Task: estimate the DFT-PBEsol result for the Ba$_{2}$UCuO$_{6}$ (100) surface (I4/m, tetragonal) (slab thickness = 8.5 Å).
Answer: mean distance to the nearest neighbour 2.065 Å, distance between the film's outermost nuclei 7.769 Å and shortest distance between two atoms 1.800 Å

Task: estimate the PET-OMat-S (machine-learned potential) result for Pt$_{5}$PdZn$_{4}$ (P4/mmm, tetragonal).
Answer: energy of formation -0.5 eV/atom